First-principles data

compound, space group, system, method, remark, result
monoclinic SnGe5S2Te4, Cm, "uniaxially strained by +2% along [100], zero transverse strain", HSE06, -, "calculated E_g^dir 0.707 eV; strain energy per atom 2.308 meV atom⁻¹; uniaxial stress (+ tensile, − compressive) 1.300 GPa"
Ruddlesden-Popper ZrBa2O4, -, at 3 GPa, SOGGA, -, calculated E_g^dir 3.090 eV
CaAl2C2, P-3m1, at 4 GPa, HSE06, -, calculated E_g^dir 2.814 eV
trigonal RbLiCdS2 (rubidium lithium cadmium sulfide), P3m1, -, MS1, -, calculated E_g^dir 2.134 eV
TeO3, R-3c, -, HSE06, -, calculated E_g^dir 3.015 eV
trigonal AlGeP, P3m1, -, optPBE-vdW, -, calculated E_g^dir 0.935 eV
monoclinic GaAuSTe, Cc, -, OFR2, -, calculated E_g^dir 1.510 eV
tetragonal Y2SiMoO8, I-4, -1.2% isotropic strain within the (001) plane, HSE06, -, calculated E_g^dir 3.911 eV
orthorhombic GeTe2 (germanium ditelluride), Fdd2, -, DD-r²SCANH, -, calculated E_g^dir 1.524 eV
trigonal Be2CdZnS4 (beryllium cadmium zinc sulfide), P3m1, -, HSE06, -, calculated E_g^dir 2.994 eV; direction-averaged hole mass m_h (harmonic mean) 0.625 m0
monoclinic Sn2Ge2S3Se, Cm, -1% isotropic strain within the (001) plane, TASK, doubtful: the gap is so narrow that the bands may be crossed or inverted, calculated E_g^dir 0.297 eV
monoclinic SnTiO3 (tin titanium oxide), P21/m, +2.4% biaxial (010) strain at constant perpendicular cell length, DSH, -, calculated E_g^dir 3.892 eV